Computed values

## La2Li3AlPb4 [#115]
PET-OMat-S (machine-learned potential) results
bulk modulus: 43 GPa

## TaV2Cr4Mo [#47]
GGA-PBEsol results
bulk modulus: 244 GPa

## TiZrCN [#123]
PET-OMAD-S (machine-learned potential) results
bulk modulus: 234 GPa

## Ga2As2Se3Te3 [P2/m]
r²SCAN+D3(BJ) results
bulk modulus: 36 GPa